formula	space group	case	theory	remark	result
hafnon (HfSiO4)	-	complex formed by a Si-on-Hf antisite defect and a vacancy on the Hf sublattice	r2SCAN	Si_Hf–v_Hf(-4) may not be converged	charge-state transition level (-2/-4) referenced to the VBM 1.01 eV
BiO2	C2/c	vacancy on the O sublattice, 8f site at (0.09, 0.08, 0.98)	HSE06	further charges may be stable	charge-state transition level (+2/0) referenced to the VBM 1.38 eV; charge-state transition level (+2/0) under the CBM 0.97 eV; charge-state transition level (0/-2) referenced to the VBM 2.07 eV; charge-state transition level (0/-2) under the CBM 0.28 eV